Computed values

At the rev-vdW-DF2 level, the reaction cyclo[C(C(C)(CH2))CCC(CH2)CHCH]* → cyclo[C(CC)CCC(CH2)CHCH]* + CH2* on Ru(10-15) shows a C–C distance at the transition state (breaking bond) of 2.13 Å, an imaginary frequency of the transition state (magnitude, rigid slab) of 383 cm^-1, a net adsorbate charge at the transition state from Bader analysis of -1.78 e and a ZPE correction to the forward barrier of -0.08 eV.
At the rev-vdW-DF2 level, CCHCCHO(ads) → CCHO(ads) + CHC(ads) on Mo(321) shows a C–C distance at the transition state (breaking bond) of 1.81 Å, an imaginary frequency of the transition state (magnitude, rigid slab) of 335 cm^-1, a net adsorbate charge at the transition state from Bader analysis of -2.67 e and a ZPE correction to the forward barrier of -0.09 eV.
According to rev-vdW-DF2, the ring-opening step cyclo[C(CH2CH3)(O)CHCHCHCH]* -> CH3CH2C(O)CHCHCHCH* on the Ir(111) surface has a C–C distance at the transition state (breaking bond) of 2.19 Å, an imaginary frequency of the transition state (magnitude, rigid slab) of 409 cm^-1, a net adsorbate charge at the transition state from Bader analysis of -0.43 e and a ZPE correction to the forward barrier of -0.08 eV.
At the rev-vdW-DF2 level, CCHCH2CCCHCHC(ads) → CCH2CHC(ads) + CCHCHC(ads) on Rh(211) shows a C–C distance at the transition state (breaking bond) of 1.97 Å, an imaginary frequency of the transition state (magnitude, rigid slab) of 409 cm^-1, a net adsorbate charge at the transition state from Bader analysis of -1.10 e and a ZPE correction to the forward barrier of -0.04 eV.